First-principles data

Formula, Space group, System, Method, Remark, Defect formation enthalpy ΔHf [eV]
fluorite-type H2Lu, "Fm-3m, cubic", "neutral vacant H site, Lu-rich environment, 24 atoms per supercell", r²SCAN+rVV10, doubtful: it includes the strain energy of another functional's geometry, 0.29
SSeSn2Te2, "P3m1, trigonal", "neutral vacant Te site (site 1 of 2), 24-atom supercell, referenced to the pure elements", SCAN, doubtful: it includes the strain energy of another functional's geometry, 0.32
S3W, "P4/ncc, tetragonal", "neutral S on the W site, W-rich environment, 32 atoms per supercell", PBE, -, 3.93
β′-MoO3, -, "neutral interstitial H atom, Mo-rich environment, 32 atoms per supercell", PBE, doubtful: it includes the strain energy of another functional's geometry, -0.58